Simulation summary

second intermediate in the aqueous cleavage of the Si-Si bond of SiF3-SiH3 (a cluster model of silicon) by HF2⁻ with NH4⁺, 3 further explicit waters, etchant at 1 mol/L, its parts already together, associative path; at this point: adduct by ωB97M-V/SMD//B3LYP-D4 → Wiberg bond order (WBO) of the silicon–silicon bond to the leaving group 0.82, IAO charge on the central Si atom 1.68 e, IAO charge on the leaving Si 0.20 e
third transition state in the aqueous oxidation of the Si-Si bond of SiH2(OH)-SiH3 (a cluster model of silicon) by H2O2 with F⁻, 3 further explicit waters, etchant at 1 mol/L, its parts already together, multistep oxidation; at this point: Si-O forms, Si-Si breaks, O-O breaks and H transfer by ωB97M-V/SMD//B3LYP-D4 → Wiberg bond order (WBO) of the silicon–silicon bond to the leaving group 0.70, IAO charge on the central Si atom 1.02 e, IAO charge on the leaving Si 0.28 e